We ran r2SCAN on CdZnGe2As4 [I-4] and found that its single-crystal elastic constant C11 is 99.7 GPa, its single-crystal elastic constant C12 is 47.6 GPa, its single-crystal elastic constant C13 is 49.7 GPa, its single-crystal elastic constant C33 is 95.1 GPa, its single-crystal elastic constant C44 is 48.5 GPa and its single-crystal elastic constant C66 is 46.5 GPa. When valence-band holes in I-Cu2WSe4 is calculated with HSE06 + spin-orbit coupling, the thermoelectric power (TEP) at 600 K with doping of 1e+18 per cubic centimetre is 660 uV/K, the thermoelectric power (TEP) at 600 K with doping of 1e+19 per cubic centimetre is 462 uV/K, the thermoelectric power (TEP) at 600 K with doping of 1e+20 per cubic centimetre is 272 uV/K and the thermoelectric power (TEP) at 600 K with doping of 1e+21 per cubic centimetre is 116 uV/K. We ran r2SCAN on BaZnSn [P63/mmc] and found that its one-dimensional r.m.s. amplitude of vibration of barium atoms at 0 K is 0.042 Å, its one-dimensional r.m.s. amplitude of vibration of zinc atoms at 0 K is 0.050 Å and its one-dimensional r.m.s. amplitude of vibration of tin atoms at 0 K is 0.041 Å. When C12H8CoN10 [C2/m] is calculated with r2SCAN+rVV10 (remark: has imaginary modes), the frequency of the most unstable phonon mode is -158 cm⁻¹ and the ω_max is 3252 cm⁻¹. When CuFeF6 [Fm-3m] is calculated with r2SCAN+U and HSE06 (remark: has imaginary modes), the electronic dielectric constant is 3.52, the optical index n is 1.87, the linear birefringence is 0.000, the sub-gap reflectivity R is 0.093, the electronic polarisability is 11.8 Å³ per formula unit and the maximum polar-mode LO frequency ω_LO is 677 cm⁻¹. When Sr2VO3(PO4) [Cm] is calculated with r2SCAN (remark: signs depend on the cell's orientation), the electrooptic constant r11 is -6.22 pm/V, the electrooptic constant r13 is 1.98 pm/V, the electrooptic constant r51 is 1.16 pm/V, the electrooptic constant r62 is 0.55 pm/V, the electrooptic constant r53 is -0.22 pm/V and the electrooptic constant r31 is 0.21 pm/V. We ran r2SCAN on YPd [Cmcm] and found that its Δa/a (%) per 1% ΔV/V is 0.51, its percentage b-axis strain at 1% volumetric strain is 0.29 and its linear strain along c (%) per 1% increase in volume is 0.20. When YZnSn [P63/mmc] is calculated with r2SCAN + spin-orbit coupling (remark: The undoped crystal's own electrons and holes change the coefficient by 10 μV/K or more up to 10²¹ per cm³ at 300 K, up to 10²¹ at 600 K and up to 10²¹ at 900 K, and the second set's often at heavier doping and lower temperature too. Those values, of which some even have their sign reversed, hang on the overlap, and on giving electrons and holes the same relaxation time. r2SCAN can close a real gap. HSE06 gives these bands no gap), the equilibrium electron-hole pair density of the undoped crystal at 300 K is 7.2e+20 per cm³, the equilibrium electron-hole pair density of the undoped crystal at 600 K is 7.5e+20 per cm³ and the equilibrium electron-hole pair density of the undoped crystal at 900 K is 8e+20 per cm³.